DFT results

crystal	space group	case	functional	remark	result
TiCu2Al	Fm-3m, #225	(110) face, 8.4 Å film	WC	-	N(E) within ~0.2 eV of EF 0.638 states/eV per atom
Ca2Ni2Ga3	C2/m	(001) surface, 12.3 Å film	r2SCAN	-	N(E) within ~0.2 eV of EF 0.425 states/eV per atom
RuCo2GeSi2	P4mm	(110) surface, 8.1 Å film	HSE06	-	N(E) within ~0.2 eV of EF 0.250 states/eV per atom; degree of spin polarisation around EF -11.94 %; largest single-site spin moment (m_max) 1.312 μ_B
Ta3WC3	R3m	(11-20) surface, 4.6 Å film	r2SCAN+SOC	-	N(E) within ~0.2 eV of EF 0.437 states/eV per atom
CoCu2	P-6m2, #187	(11-20) face, 4.9 Å film	r2SCAN	-	N(E) within ~0.2 eV of EF 0.460 states/eV per atom; largest single-site spin moment (m_max) 2.095 μ_B
PtCu4	I4/mmm, #139	(110) face, 5.8 Å film	PBEsol	-	N(E) within ~0.2 eV of EF 0.445 states/eV per atom
Y4AgAl3	-	(110)-oriented slab, about 10 Å thick	HSE06	-	N(E) within ~0.2 eV of EF 0.462 states/eV per atom
Hf2PdSi2	Immm	(100) surface, 5.7 Å film	HSE06	-	N(E) within ~0.2 eV of EF 0.443 states/eV per atom
Zr2MoGe2	P4/mbm, #127	-	HSE06	-	N(E) within ~0.2 eV of EF 0.246 states/eV per atom
CaZn2GaAl	I-4m2	(100) surface, 8.1 Å film	EV93	doubtful	N(E) within ~0.2 eV of EF 0.418 states/eV per atom
lanthanum platinum borocarbide (LaPt2B2C)	I4/mmm, #139	(100) face, 7.7 Å film	MVS	-	N(E) within ~0.2 eV of EF 0.429 states/eV per atom
Ni3In	P6_3/mmc, #194	(0001) face, 10.4 Å film	PBEsol	-	N(E) within ~0.2 eV of EF 1.266 states/eV per atom; degree of spin polarisation around EF -49.96 %; largest single-site spin moment (m_max) 0.279 μ_B